First-principles data

We ran r2SCAN on HSE06 geometries on the H–Hf complex (H_i–Hf_Al) in wurtzite AlN (charge +1, spin 1/2, about Cs symmetry, nucleus: Al with 4 N at 1.88 to 1.90 Å, 3.63 Å from the atom with the most spin) (remark: this charge is never the stable one) and found that its Voronoi atomic spin population ρ is 0.004 electrons. When the band of the symmetric C-H stretch of CH3 bonded to C (one mode per cell) at the reacting site after the step Ru(EtCp)2 → C14H17Ru* + H* (Ru(EtCp)2 dissociates at a C-H bond of an ethyl's CH3) on clean (111) surface of iridium (in-plane cell area of 1.0 nm²) is calculated with rev-vdW-DF2 (remark: such values missed their lab check in r2SCAN+rVV10; the product may have lower forms), the band position (harmonic approximation) is 2918 cm⁻¹. We ran ωB97M-V/C-PCM//B3LYP-D4 with no outer waters on the reduction [AsO2(C2O4)(OH)]²⁻ + 2 H⁺ + 2 e⁻ = [AsO(C2O4)(OH)]²⁻ + H2O in aqueous solution (ligand, in any protonation state: oxalate) (remark: the same calculation in ωB97M-V/SMD missed its lab check) and found that its E° vs SHE is 0.46 V. When Sc–tBu bond cleavage in gaseous Sc(tBu)Cl2 to form ScCl2 and tBu is calculated with PBE0-D3(BJ)//ωB97X-D3(BJ) (remark: not checked against measurements), the BDE at 0 K is 2.61 eV. When a freestanding NW (wire axis ∥ [10-10], D = 0.56 nm) of intermetallic Al3Ir (space group P63/mmc) (wire stoichiometry Al9Ir3, 12 atoms in the 1D unit cell) is calculated with PBEsol on rescaled r2SCAN geometries (remark: this method missed its lab check on elements' work functions; partly reconstructed from the ideal cut; counted from a Fermi level inside its gap), the electron work function is 4.18 eV. We ran r2SCAN meta-GGA on the bound He–vacancy pair, with the vacancy on the Si site, in molybdenum silicide Mo3Si (space group Pm-3n) (He surrounded by 2 Mo and 4 Si, one Mo atom transferred from the Mo to the Si sublattice) (remark: rough, from a coarse k-mesh) and found that its relaxation volume ΔV_rel is 2.4 Å³. We ran r2SCAN meta-GGA on Ru (space group P63/mmc) (pure shear stress on the (11-20) plane in the [0001] direction) (remark: past the first instability in r2SCAN) and found that its minimum eigenvalue of the acoustic tensor at 14% shear strain is 37.3 GPa. We ran transition-state theory on r2SCAN+rVV10 on a single Al adatom at a B-type step on Al(111) with Ge in every other edge site (remark: this method missed its lab check on barriers; the adatom is metastable, as it's lower once it enters or rearranges the surface; the added element's arrangement is assumed) and found that its hopping rate per path for step descent at 25 °C is 7.9e+10 s⁻¹.